DFT results

- ZrTaNb4Mn9Sn5 (I-4): r2SCAN meta-GGA shear modulus 42 GPa, Young's modulus 112 GPa
- SrMn2Co2GaAl2As (P4mm): r2SCAN meta-GGA shear modulus 55 GPa, Young's modulus 132 GPa
- PbNi2HfO6 (R3): r2SCAN+U shear modulus 75 GPa, Young's modulus 196 GPa
- FeIr (Pm-3m): r2SCAN meta-GGA shear modulus 98 GPa, Young's modulus 261 GPa
- LiGaAl2As2Se2 (Pmc21): r2SCAN meta-GGA shear modulus 28 GPa, Young's modulus 71 GPa
- GeS (P2_13): r2SCAN meta-GGA shear modulus 13.4 GPa, Young's modulus 34.9 GPa
- NdCoSi (I4_1md): r2SCAN meta-GGA shear modulus 45 GPa, Young's modulus 111 GPa
- NaAcAlNbO6 (R3): r2SCAN meta-GGA shear modulus 100 GPa, Young's modulus 254 GPa
- V11Mn8Al5 (P4/mmm): r2SCAN meta-GGA shear modulus 80 GPa, Young's modulus 193 GPa
- Mn4Fe3Se8 (P-3m1): r2SCAN meta-GGA shear modulus 35 GPa, Young's modulus 89 GPa
- SrLa2Cu3O7 (Pbam): r2SCAN+U shear modulus 65 GPa, Young's modulus 167 GPa
- PaOs3B (Pm-3m): r2SCAN meta-GGA shear modulus 145 GPa, Young's modulus 373 GPa
- LuTaRu4Sn2 (P4/mmm): r2SCAN meta-GGA shear modulus 102 GPa, Young's modulus 262 GPa
- MnCo3 (P4/mmm): r2SCAN meta-GGA shear modulus 110 GPa, Young's modulus 276 GPa
- SbB2O2F5 (P1): r2SCAN+rVV10 shear modulus 10 GPa, Young's modulus 25 GPa
- BiGaO3 (P21/m): r2SCAN meta-GGA shear modulus 29 GPa, Young's modulus 79 GPa